With r²SCAN ΔSCF on r²SCAN+rVV10 geometries, we obtain for a surface Al atom (bonded to H and 3 O; 0.5 Å above the adsorbate-free surface's top heavy atom) beside reacted Si2H6 (split into H5Si2 (on O) and H (on Al)) on clean α-Al2O3(0001) surface (adsorbate coverage of 0.73 per nm²) (remark: its lab check passed, but had no case like this; its calibration, in a metal, may not carry over; other products may be lower) a core-level Al 2p3/2 binding energy (from the vacuum level of the adsorbate-free surface, calibrated to one measured line) of 78.47 eV.

Calculations on a surface Al atom (bonded to 6 Ru and 4 Al, and to Cl of the adsorbate; level with the adsorbate-free surface's top heavy atom; one of 2 alike) beside reacted SnCl4 (split into Cl2Sn (on Ru) and 2 × Cl (on Al and Ru)) on bare RuAl(110) surface (adsorbate coverage of 1.00 per nm²) with r²SCAN ΔSCF on r²SCAN+rVV10 geometries (remark: its lab check passed, but had no case like this; its calibration, in a metal, may not carry over; other products may be lower) yield a core-level Al 2p3/2 binding energy (from the Fermi level, calibrated to one measured line) of 72.32 eV.

With r²SCAN ΔSCF on r²SCAN+rVV10 geometries, we obtain for a surface Al atom (bonded to 3 N, and to N of the adsorbate; 0.1 Å above the adsorbate-free surface's top heavy atom) beside the adsorbed product of the step SiMe3(NMe2) → SiMe3* + NMe2* on bare AlN(10-10) (coverage 1.08 per nm²) (remark: its lab check passed, but had no case like this; its calibration, in a metal, may not carry over; the product may have lower forms) a core-level Al 2p3/2 binding energy (from the vacuum level of the adsorbate-free surface, calibrated to one measured line) of 77.89 eV.